Computed values

Q: What does RPBE give for the Si adatom on Si-terminated A15 Mo3Si(111) (most stable bulk-truncated termination) (remark: the same calculation in r2SCAN missed its lab check on pure metals' adatoms; a lower path may exist; this ideal face wouldn't be stable in equilibrium)?
A: The migration barrier is 1.19 eV.

Q: What does ωB97M-V/C-PCM//B3LYP-D4 give for the aqueous cleavage of the Si-O bond of Si(OSiH3)2(SiH3)-OSiH3 (a cluster model of silicon's native oxide) by HF with H3O⁺ (microsolvated by 3 additional H2O, c(preassociated etchant) = 1 mol/L, associative path) (remark: this method missed its lab check; the change with temperature is unreliable)?
A: The base-10 logarithm of the per-bond Eyring rate in s⁻¹ at 80 °C and a pre-associated etchant concentration of 1 mol L⁻¹ is 0.4.

Task: estimate the r²SCAN+rVV10 result for polar orthorhombic (Pca21) ZrO2 with Al on 3.12% of the cation sites, Gd on 3.12% of the cation sites and compensating vacancies on 1.56% of the O sites (stress-free, one quasi-random Zr30AlGdO63 cell, uniform polarization reversal through the tetragonal structure).
Answer: average anion displacement relative to the cations 0.482 Å and Z* of an anion averaged over its travel -1.96 e

Q: What does LC-ωPBE-D3(BJ)/SMD//B3LYP-D4 give for the aqueous cleavage of the Si-O bond of Si(OH)2F-OSiH3 (a cluster model of SiO2) by H2PO4⁻ (3 further explicit waters, etchant at 1 mol/L, associative path) (remark: this method missed its lab check; in ωB97M-V/SMD it lies below a neighboring minimum, so is no barrier from that side)?
A: The free energy of the hydrogen-transfer transition state TS2 with respect to the isolated reactants at 25 °C is 35.3 kJ/mol.

Q: What does r2SCAN give for a Ni substitutional in diamond cubic Si (most favourable atomic arrangement for each defect charge) (remark: the spin is unsure)?
A: The relaxation volume of the defect with charge 0 is -8.1 Å^3, the (dE_f/dε_∥)_min over orientations, (001) biaxial strain, tension positive, q = 0 is -16 meV/%, the upper bound over defect orientations of the formation energy change per unit tensile biaxial strain in the (001) plane, defect charge 0 is 205 meV/%, the minimum ∂E_form/∂ε over orientations, uniaxial tension along [110] with lateral relaxation, charge state 0 is -47 meV/% and the highest slope of formation energy vs. tensile strain among defect orientations, uniaxial stress along [110], charge 0 is 96 meV/%.

Task: estimate the transition-state theory with Eckart tunneling on ωB97M-V//ωB97X-D3(BJ) result for the gas-phase protolysis MoO2Cl2 + (CH3)3CNH2 → MoO2((CH3)3CNH)Cl + HCl (remark: this method missed its lab check on rates).
Answer: log10 of the reaction efficiency k/k_coll at 100 °C in the high-pressure limit -11.3, log10 of the reaction efficiency k/k_coll at 200 °C in the high-pressure limit -10.3, log10 of the reaction efficiency k/k_coll at 300 °C in the high-pressure limit -9.6 and log10 of the reaction efficiency k/k_coll at 400 °C in the high-pressure limit -9.0

Task: estimate the RPBE on r²SCAN+rVV10 geometries result for a short-circuited CoSi₂(001)/Hf₀.₅Zr₀.₅O₂(001)/CoSi₂(001) capacitor with a ferroelectric Pca2_1 film and Co-terminated electrodes (ordered alloy slab spanning 8 cation planes, fluorite-phase CoSi₂ constrained to the film's in-plane lattice, one domain, abrupt interfaces, polarization defined against cubic fluorite) (remark: the same calculation in r2SCAN+rVV10 missed its lab check; the electrode is strained by up to 5.1%; includes any change in the interface's bonding).
Answer: change in electron Schottky barrier height on polarization reversal (P away from minus toward the electrode) -1.09 eV

Q: What does r2SCAN give for Nb incorporated on the Si sublattice in zinc-blende GeSi (F4̄3m)?
A: The QTAIM charge of the Nb atom with the defect in the +1 charge state is 1.06 e, the QTAIM charge of the Nb atom with the defect in the 0 charge state is 0.98 e and the QTAIM charge of the Nb atom with the defect in the -1 charge state is 0.92 e.

Q: What does transition-state theory on rev-vdW-DF2//r²SCAN+rVV10 give for tetrakis(dimethylamido)hafnium adsorbed on a full inhibitor layer of pyrrole (bound by pyrrole → C4H4N* + ½ H2; 4.0 per nm²), less one molecule per cell, on bare Cu(111) (1.48 nm² cell) (remark: not checked against measurements; the inhibitors move aside, over an unknown barrier; with estimated vibrations)?
A: The log10 of the rate coefficient for molecular desorption in s⁻¹ at 150 °C is 12.2.

Task: estimate the r²SCAN on HSE06 geometries result for a complex of Al incorporated on the Si sublattice and a H interstitial in sinoite (Si₂N₂O) (charge -1, spin 1/2, about C1 symmetry, nucleus: O with 2 Si at 1.61 to 1.63 Å, 2.46 Å from the atom with the most spin) (remark: this charge is never the stable one).
Answer: e²qQ/h for ¹⁷O -5.14 MHz and local spin population from Voronoi analysis 0.021 electrons

Task: estimate the B2GP-PLYP-D3(BJ)//ωB97X-D3(BJ) result for the gas-phase dissociation SiMe(CF3) → Si(CF3) + CH3 (remark: not checked against measurements).
Answer: bond cleavage energy at 0 K 3.19 eV

Q: What does B2GP-PLYP-D3(BJ)//ωB97X-D3(BJ) give for the process TiF₃(g) + e⁻ → TiF₂(g) + F⁺(g) + 2e⁻ (remark: not checked against measurements)?
A: The thermodynamic threshold (T = 0 K) is 23.68 eV.

Q: What does RPBE//rev-vdW-DF2 give for PO adsorbed on Si-terminated CoSi2(111) (remark: the same calculation in rev-vdW-DF2 missed its lab check)?
A: The formation energy taking H₂O(g), PH₃(g) and H₂(g) as reference states is -0.61 eV.

Task: estimate the r2SCAN result for a N interstitial in B₄C (Cm).
Answer: nearest-neighbor N-B distance (charge state 0) 1.39 Å

Task: estimate the r2SCAN result for a Ga atom (bonded to 4 O; 2.77 Å from the defect) at an O vacancy holding one H (charge +1; as H on metal; the missing O was bonded to 1 In, 1 Ga and 1 Zn; nearest metals In at 1.7 Å, Ga at 2.1 Å, Zn at 2.2 Å, Zn at 2.8 Å and Ga at 3.0 Å) in amorphous InGaZnO4 (cooled at 3 K/ps) (remark: such values missed their lab check; a learned potential made the glass).
Answer: ⁷¹Ga C_Q 29.8 MHz and asymmetry parameter of the nuclear quadrupole interaction 0.73

Task: estimate the HSE06 result for an O vacancy with added N near the interface of amorphous HfO2 on amorphous InGa3Zn2O8 (2.5 Å into the amorphous InGa3Zn2O8 from interface 1) (remark: one site in one model; this method missed its lab check).
Answer: isotropic part of the 14N hyperfine tensor at the atom with the largest spin, charge state +2 40.4 MHz